Calculated properties

When Ti5Ru4In (P4/mmm) is calculated with DFT (r2SCAN), the average imaginary part of the interband relative permittivity (800–2500 nm) is 40.
We ran DFT (r2SCAN) on Mg2Eu (P63/mmc) and found that its partial DOS of Eu 5d states at E_F per eV and Eu atom is 0.94 and its partial DOS of Eu 4f states at E_F per eV and Eu atom is 0.29.
When KGaI2 (Cm) is calculated with r2SCAN+rVV10, the hole effective mass along [010] is 0.36 m_e, the hole effective mass at 7 degrees from the crystallographic a direction is 0.40 m_e and the effective mass of holes at 7° to the ab-plane normal is 0.47 m_e.
We ran DFT (r2SCAN) on CoMg2Sc3 (Cmmm) and found that its elastic tensor component C11 is 104 GPa, its elastic tensor component C12 is 29.6 GPa, its elastic tensor component C13 is 29.9 GPa, its elastic tensor component C22 is 81.5 GPa, its elastic tensor component C23 is 37.2 GPa and its elastic tensor component C33 is 76.1 GPa.
When C16H14BrNO2 (P21) is calculated with hybrid DFT (HSE06), the calculated smallest direct gap is 4.73 eV and the calculated band gap with SOC is 4.67 eV.
We ran DFT (r2SCAN) on SnAu3Sc4 (R-3m) and found that its atomic volume is 20 Å³ per atom.
We ran DFT (r2SCAN) on Zr2Ni6Zn (P-3m1) and found that its CIE 1976 lightness is 83, its CIELAB a* is -2, its b* is 5 and its C* is 5.
When IrZrLiGe (F-43m) is calculated with DFT (r2SCAN), the formation enthalpy is -0.8 eV per atom.
We ran DFT (r2SCAN) on the 119Sn Mössbauer spectrum of SnNi2U2 (P4/mbm) and found that its isomer shift (IS) at the Sn site relative to CaSnO3 or SnO2 is 1.79 mm/s and its EFG asymmetry (Sn) is 0.00.
When K3MnCl6 (P21/c) is calculated with r2SCAN+U+rVV10, the ΔE_hull is 31 meV atom⁻¹ and the mass per unit volume is 2.33 g/cm³.
When C12H16Cl2CuN8 (C2/c) is calculated with r2SCAN+rVV10, the Cu local moment is 0.67 Bohr magnetons.
When LaPd (Pnma) is calculated with DFT (r2SCAN), the number of 5d electrons per lanthanum atom in filled states is 2.1, the band center ε_5d − E_F of occupied La states is -2.11 eV, the number of 4f electrons per lanthanum atom in filled states is 0.2, the band center ε_4f − E_F of occupied La states is -2.29 eV, the number of 4d electrons per palladium atom in filled states is 9.2 and the band center ε_4d − E_F of occupied Pd states is -3.35 eV.